{"compound": "ZnNiP", "space_group": "F-43m", "method": "LAK", "ΔE_f [eV atom⁻¹]": -0.17}